Computed values

a-InGaZnO₄ at a low density of 4.75 g/cm³, H atom (of a hydroxyl; nearest O at 0.971 and 2.58 Å; its O has Zn at 2.08 Å (which has 4 O), Zn at 2.13 Å (4 O), In at 2.17 Å (5 O)) at interstitial H (charge -1; as a hydroxyl; nearest metals Zn at 2.5 Å, In at 2.6 Å, Zn at 2.6 Å, In at 3.0 Å and Zn at 3.0 Å) / r²SCAN (remark: such values missed their lab check, which had only other elements; a learned potential made the glass; it may ionize in a larger cell; metals trap two of the electrons, and in HSE06 such forms are almost never as stable as charge +1) / quadrupole coupling C_Q of ²H: 0.285 MHz / field-gradient asymmetry η: 0.04